r2SCAN+U run on Sr₄MnSnO₈ (space group P4/mmm) finished: Mn–O nearest-neighbor distance = 1.91 Å, Sn–O nearest-neighbor distance = 1.97 Å, Sr–O nearest-neighbor distance = 2.44 Å